DFT results

compound & space group & case & theory & remark & result \\
\hline
butanal adsorbed on bare Mo(110) & - & molecular adsorption, coverage 0.89 nm⁻² & r2SCAN+rVV10 & this method missed its lab check & adsorption energy (negative if bound) -2.60 eV \\
CHNH_ads → CH_ads + NH_ads step on the Ru/Si-terminated surface of CsCl-type RuSi(110) & - & - & RPBE//rev-vdW-DF2 & not checked against measurements & ΔE of reaction with adsorbates at infinite separation 0.25 eV \\
aqueous [Ni(NH$_{2}$O)(H$_{2}$O)$_{5}$]⁺ ion & - & octahedral, triplet, ligand bound by 1 amine N; ligand, in any protonation state: hydroxylamine & B3LYP-D4/C-PCM with 12 explicit outer waters & - & mean nickel–amine nitrogen bond length 2.076 Å; mean Ni–O(water) bond distance 2.122 Å; number of hydrogen bonds donated to outer-sphere water molecules 9; no. of H-bonds accepted from outer H₂O 6 \\
the gas-phase dissociative electron attachment e⁻ + TaF4(OSiMe3) → TaF3(OSiMe3) + F⁻ & - & - & ωB97M-V//ωB97X-D3(BJ) & not checked against measurements & 0 K thermochemical limit for the reaction 2.77 eV \\
α-gallium mononitride & - & hydrogen-vacancy pair ($\mathrm{H_{i}}$–$\mathrm{v_{N}}$), total magnetic moment 0 μB for q = +2 and 1 μB for q = +1 & HSE06 & one charge is never the lowest (negative U); one vibration describes it poorly; such values missed their lab check & Huang–Rhys factor in charge state +2, starting from the geometry of charge state +1 35; effective mode energy in charge state +2, one-dimensional +2/+1 configuration coordinate 33 meV; effective mode energy in charge state +1, one-dimensional +2/+1 configuration coordinate 41 meV; emission linewidth at 0 K for hole capture by the +1 charge state 0.49 eV \\
molybdenum-doped In$_{2}$O$_{3}$ (Ia-3) with [Mo_In] = 1.9×10²¹ cm⁻³ (6.25% of that sublattice) & - & charge-neutral periodic doping, site bonded to 6 oxygen atoms, cell fixed to the undoped r2SCAN lattice, dopant site symmetry -3, no spin-orbit interaction & HSE06 on r2SCAN geometries & not checked against measurements; another form is close in energy, and other methods may prefer it & calculated E$_{g}$ between filled and empty bands (doped supercell, sampled k-points) 0.320 eV \\
amorphous In-Ga-Zn oxide (In:Ga:Zn = 4:1:1) & - & nearest metal to an H on metal at interstitial H (charge -1) & LAK on r2SCAN geometries & such values missed their lab check; a learned potential made the glass; some sites include a lasting rearrangement of the glass; most sites probably have a lower form & mean absolute ⁶⁷Zn NQCC (C_Q) across 5 sites where that atom is Zn 22.6 MHz; smallest absolute ⁶⁷Zn quadrupole coupling constant C_Q among 5 sites occupied by Zn 18.2 MHz; maximum magnitude of the ⁶⁷Zn quadrupolar coupling constant C_Q over 5 sites where that atom is Zn 32.1 MHz; 1σ dispersion in the magnitude of C_Q (e²qQ/h) for ⁶⁷Zn over 5 zinc sites 5.8 MHz \\
Ge-doped polar orthorhombic ZrO$_{2}$ (Pca2₁) with Ge on 3.12% of cation sites & - & σ = 0, single SQS configuration, Zr$_{31}$GeO$_{64}$ & r2SCAN+rVV10 & - & effective CN of Ge 5.5; mean bond distance of Ge to its bonded neighbours 1.925 Å; effective CN of Zr 6.6; mean bond distance of Zr to its bonded neighbours 2.142 Å; effective CN of O 3.3; mean bond distance of O to its bonded neighbours 2.131 Å \\
gas-phase dissociative electron attachment e⁻ + SnEtCl2 → SnCl2⁻ + C2H5 & - & - & r2SCAN-D4//ωB97X-D3(BJ) & not checked against measurements & 0 K thermochemical limit for the reaction -0.84 eV \\
c-diindium trioxide & - & substitutional manganese on the indium site ($\mathrm{Mn_{In}}$), charge 0, spin 2, on the In site with 6 O at a mean 2.19 Å, about C2 symmetry, nucleus: Mn with 6 O at 1.93 to 2.30 Å, part of the defect and with the most spin & HSE06 & - & N↑ − N↓ in the atom's Voronoi cell 3.883 electrons; s-orbital spin population in the atom's PAW sphere 0.031 electrons; net p-electron spin within the atom's projector augmented-wave sphere 0.029 electrons; d-projected spin magnetization within the atom's PAW sphere 3.779 electrons \\
2H-moly disulfide & - & substitutional phosphorus on the sulfur site ($\mathrm{P_{S}}$), 2H polytype, at the measured lattice, charge -1, atom: S with 3 Mo at 2.39 Å, 3.2 Å from the defect & r²SCAN & - & ground-state q$_{Bader}$(S) -0.65 e; change in S Bader charge relative to the perfect crystal -0.03 e \\
dissociation of adsorbed BO into adsorbed B and O on Si-terminated NiSi$_{2}$(111) & - & - & rev-vdW-DF2 & - & B–O distance in the transition state, breaking bond 3.59 Å; magnitude of the imaginary frequency at the transition state in the rigid-slab approximation 85 1/cm; transition-state net Bader charge of the adsorbate -2.39 e; ZPE correction to the forward barrier -0.03 eV \\
gaseous Ta(NtBu)Br2⁻ & - & singlet, anion of: dibromo(tert-butylimido)tantalum & ωB97X-D3(BJ) & a ground state's spin is unsure & distance between Ta and N 1.765 Å; distance from central Ta to ligand Br 2.508 Å; angle subtended at Ta by two Br atoms 133 deg; smallest angle between Ta–Br and Ta–N bonds at the same Ta atom 113 deg; θ$_{max}$(Br–Ta–N) 114 deg \\
monoclinic HfO2 & P21/c & La on Hf's site next to a vacancy of O, on the O site with 3 Hf neighbours at a mean 2.08 Å, net spin 1 μB at charge +2 and 0 μB at charge +1 & HSE06 & the host also self-traps holes; such energies were too low in their lab check & vertical optical ionization energy, hole to the valence band, initial charge state +2 1.64 eV \\
Cr-doped polar orthorhombic Hf$_{0.5}$Zr$_{0.5}$O$_{2}$ (Pca2₁) with Cr on 12.5% of cation sites and charge-compensating vacancies on 3.12% of O sites & - & σ = 0, single SQS configuration, Hf$_{14}$Zr$_{14}$Cr$_{4}$O$_{62}$ & r²SCAN & not checked against measurements & arithmetic mean of the Voigt and Reuss bulk moduli 179 GPa; shear modulus G (VRH) 93 GPa \\
orthorhombic Pca2₁ Hf$_{0.5}$Zr$_{0.5}$O$_{2}$ & - & uniform cation-plane-crossing switching path through Pbcm (oxygen crosses), (111) film, ε$_{biax}$ = +1%, one quasirandom Hf$_{16}$Zr$_{16}$O$_{64}$ cell & r²SCAN & not checked against measurements & polarization reversal barrier 171.0 meV per formula unit; P$_{s}$ = ΔP/2 along the c axis 70.2 μC cm⁻² \\
the reaction 10 NiAl(s) + [Al(N(CH3)2)3]2(g) → 2 Ni5Al3(s) + 6 AlN(s) + 3 C(s) + 9 CH4(g) & - & - & r2SCAN+rVV10//rev-vdW-DF2 & this method missed its lab check, putting depositions too far uphill & E$_{elec}$(products) − E$_{elec}$(reactants) -15.45 eV; ΔG$_{rxn}$ (200 °C, each gas at 1 bar) -20.65 eV; ΔG$_{rxn}$ (300 °C, each gas at 1 bar) -21.56 eV; ΔG$_{rxn}$ (400 °C, each gas at 1 bar) -22.46 eV \\
reaction Mo((CH3)3CN)2(N(CH3)2)2(g) + 2 SiCl4(g) + 5 H2(g) → MoSi2(s) + 2 CH3C(CH2)CH3(g) + 2 CH3NCH2(g) + 8 HCl(g) + 2 NH3(g) & - & - & ωB97M-V with measured sublimation enthalpies and rev-vdW-DF2's formation energy of the solid & this method missed its lab check & enthalpy change of the reaction at 298 K 5.19 eV \\
O vacancy near the interface, SiO$_{2}$ on Si$_{3}$N$_{4}$ & - & z = 0.2 Å into a-Si$_{3}$N$_{4}$ (z = 0 at interface 1), bonding neighbors: 2 Si & HISS & one site in one model; a metastable level in HSE06; the glass itself may hold the carrier; the defect moves or rebonds away from this site; not converged with the cell's size; the same calculation in HSE06 missed its lab check & E$_{t}$ − E$_{v}$ (+2/+1), a-Si$_{3}$N$_{4}$ 0.82 eV \\
otherwise unpassivated Si(001)-(2×1) & - & reaction B(C2H5)2* → BC2H5* + H* + C2H4(g) (β-hydride elimination; the group's β H atom goes to a surface Si atom that is two bonds from its site) at the two atoms of one dimer (Si-B(C2H5)2 and Si-H), surface cell area 2.36 nm² & rev-vdW-DF2//r2SCAN+rVV10 & not checked against measurements & reaction energy with products at infinite separation 2.25 eV \\
product-side complex on the gas-phase ligand-exchange pathway from TiF$_{4}$ + AlI$_{3}$ to TiF$_{3}$I + AlFI$_{2}$ & - & in the singlet electronic state & r2SCAN-D4//ωB97X-D3(BJ) & not checked against measurements & H$_{rel}$ (298 K, separated reactants as zero) -104.9 kJ mol⁻¹ \\
dissociation of adsorbed Co(CH$_{3}$CH(CH$_{2}$)NC(CH$_{3}$)NCH(CH$_{3}$)CH$_{3}$) into adsorbed Co and adsorbed CH$_{3}$CH(CH$_{2}$)NC(CH$_{3}$)NCH(CH$_{3}$)CH$_{3}$ on Al/Co-terminated CoAl(110) & - & - & harmonic transition-state theory on r2SCAN+rVV10//rev-vdW-DF2 & the same calculation in rev-vdW-DF2 missed its lab check on barriers; the energy of spin polarization is rev-vdW-DF2's; the program warned about an electronic state; may be too high, as its change with spin is borrowed; the barrier may be far too high, as the path may not begin at the reactant's lowest pose; DFT didn't follow the whole path; the slab's lower magnetic state isn't used & base-10 logarithm of the forward reaction rate constant in s⁻¹ at 200 °C 4.5; base-10 logarithm of the forward reaction rate constant in s⁻¹ at 300 °C 6.0; base-10 logarithm of the forward reaction rate constant in s⁻¹ at 400 °C 7.0; 300 °C reverse rate constant per site at unit coverages, log10(k/s⁻¹) 2.2 \\
bare Ge(100) in the p(2×2) buckled-dimer reconstruction & - & C atom (in C2H5Zn; bonded to 3 H and C) of reacted ZnEt2 (split into C2H5Zn (on Ge) and C2H5 (on Ge)), adsorption density 0.78 nm⁻² & r2SCAN+rVV10 & other products may be lower & shortest C–H bond 1.09 Å; longest C–H bond 1.10 Å; C–C bond length 1.53 Å; Δz above the uppermost heavy atom of the adsorbate-free surface 2.3 Å \\
a-In–Ga–Zn–O with cation ratio In:Ga:Zn = 2:3:1 & - & O atom (bonded to 2 In and 1 Ga; 3.48 Å from the defect) at an O vacancy holding one H (charge -1; as H on metal; the missing O was bonded to 1 In and 2 Ga; nearest metals Ga at 1.6 Å, Ga at 2.2 Å, In at 2.5 Å, Ga at 2.7 Å and Ga at 3.5 Å) & r²SCAN & such values missed their lab check; a learned potential made the glass; it may ionize in a larger cell; metals trap two of the electrons, and in HSE06 such forms are almost never as stable as charge +1 & ¹⁷O quadrupole coupling constant (C_Q) 5.66 MHz; asymmetry parameter η of the electric field gradient tensor 0.39 \\
Si vacancy defect near the (001) Si/Si$_{4}$O$_{5}$N$_{2}$ interface & - & interface 2, 3.3 Å deep in Si, site with Si coordination number 4, μ$_{e}$ at the VBM of Si, Si as the atomic reservoir & HISS & one site in one model; includes a wider rearrangement of the stack; not checked against measurements & formation energy, charge state -2 6.14 eV \\
formation of PtH(CH$_{3}$)$_{2}$Cl from Pt(CH$_{3}$)$_{2}$ and HCl by gas-phase oxidative addition & - & - & ωB97M-V//ωB97X-D3(BJ) & this method missed its lab check on transition metals' reaction enthalpies & 298 K reaction enthalpy -93.9 kJ mol⁻¹; ΔG of reaction at 100 °C and 1 bar -44.2 kJ mol⁻¹; ΔG of reaction at 200 °C and 1 bar -30.5 kJ mol⁻¹; ΔG of reaction at 300 °C and 1 bar -16.7 kJ mol⁻¹; ΔG of reaction at 400 °C and 1 bar -2.9 kJ mol⁻¹ \\
gaseous FeO2 & - & name: iron dioxide & r2SCAN-D4//ωB97X-D3(BJ) & not checked against measurements; a ground state's spin is unsure & electron affinity at the fixed neutral geometry 2.21 eV; adiabatic electron affinity (AEA) 2.14 eV; negative-ion vertical detachment energy 2.95 eV \\
fluorite-type platinum dialuminide & - & after r2SCAN structural relaxation & r2SCAN+SOC & - & ballistic-limit conductance per cross-sectional area, current crossing the (001) plane 0.864 ×10¹⁵ S/m²; ballistic-limit conductance per cross-sectional area, current crossing the (110) plane 0.858 ×10¹⁵ S/m²; ballistic-limit conductance per cross-sectional area, current crossing the (111) plane 0.894 ×10¹⁵ S/m² \\
one phosphorus atom adsorbed on a graphene sheet & - & - & transition-state theory on PBEsol & the same calculation in r2SCAN+rVV10 missed its lab check on barriers; functionals disagree on its spin; the prefactor is assumed, and may be tenfold off & surface-diffusion hop rate per path, lowest-barrier direction, 25 °C 1.2e+07 s⁻¹; surface-diffusion hop rate per path, lowest-barrier direction, 100 °C 2.1e+08 s⁻¹; surface-diffusion hop rate per path, lowest-barrier direction, 250 °C 5.9e+09 s⁻¹; surface-diffusion hop rate per path, lowest-barrier direction, 400 °C 4.1e+10 s⁻¹ \\
amorphous Al$_{2}$O$_{3}$ film surface with an areal OH density of 7.2/nm² & - & reaction [C5H7O2]* + Mo(C6H6)2 → [C5H7O2]Mo(C6H6)* + C6H6 at a full inhibitor layer of acetylacetone (enol) (bound by Hacac + OH* → C5H7O2* + H2O; 3.6 per nm²), less one molecule per cell,, 1.11 nm² surface unit cell & r2SCAN+rVV10 & an unconfirmed saddle; one patch of a glass that a learned potential made; the slab has a lower form & q$_{B}$(reacting O, TS) from Bader charge analysis -1.15 e; q$_{B}$(reacting Mo, TS) from Bader charge analysis 1.44 e \\
gas-phase dissociative electron attachment e⁻ + Ag(PMe3) → Ag⁻ + PMe3 & - & - & B2GP-PLYP-D3(BJ)//ωB97X-D3(BJ) & not checked against measurements & 0 K thermochemical limit for the reaction -0.60 eV \\
the gas-phase dissociative electron attachment e⁻ + ZnCpEt → ZnCp + C2H5⁻ & - & - & r2SCAN-D4//ωB97X-D3(BJ) & not checked against measurements & 0 K thermochemical limit for the reaction 3.03 eV \\